Simulation summary

| Crystal | Space group | System | Method | He-induced change in net cell magnetic moment (one atom added) [μB] |
|---|---|---|---|---|
| YZrP2 | P4/mmm | interstitial He | DFT-r2SCAN | 0.00 |